Calculated properties

Crystal; Symmetry; Case; Method; Remark; Result
SnTi4N2O; P-6m2; -; SevenNet-l3i5 (machine-learned potential); -; "arithmetic mean of the Voigt and Reuss shear moduli 72.51 GPa; E_Hill 192.0 GPa; second-order elastic constant C11 289.6 GPa; second-order elastic constant C12 129.5 GPa; second-order elastic constant C13 122.3 GPa; second-order elastic constant C33 306.0 GPa"
PuOF; P4/nmm; (100) face, 3.9 Å film; DFT-r2SCAN; -; calculated electronic band gap 0.18 eV
La2GeI2; R-3m; P replacing Ge, 1 in 7; r2SCAN+D3(BJ)-ATM; -; "calculated largest E_g near the Fermi energy 0.577 eV; calculated gap between the highest occupied and lowest unoccupied levels 0.000 eV"
SrLa2Ag; P4mm; -; r2SCAN+D3(BJ)-ATM+SOC; -; electronic density of states near the Fermi level (within about 0.2 eV) 1.221 states/eV per atom
Hg4MgSeTe4; Imm2; (100) face, 4.6 Å film; AM05; -; valence band maximum below the vacuum level 5.20 eV
CsLiCu2Br4; I222; neutral Cu vacancy, 32-atom cell, from the pure elements; DFT-r2SCAN; -; formation energy 0.10 eV
Mo3TaSe7Te; P3m1; neutral Mo-site vacancy (site 1 of 3), 36-atom cell, from the pure elements; DFT (LDA); doubtful: it includes the strain energy of another functional's geometry; formation energy 3.91 eV
PtMoTa2; P4/mmm; -; DFT-r2SCAN; -; "unit-cell edge length a 3.275 Å; unit-cell parameter c 6.211 Å; crystallographic density D_x 16.28 g/cm^3; average nearest-neighbour interatomic distance 2.775 Å; mean Ta–neighbor distance (14 nearest neighbors) 2.973 Å"